First-principles data

Q: What does PBE0 give for PbZrSn2O8 (Cmm2) (remark: doubtful: it includes the strain energy of another functional's geometry)?
A: The mixing energy relative to PbSn₃O₈ and PbZr₃O₈ in the Cmmm structure is 9.720 meV per atom.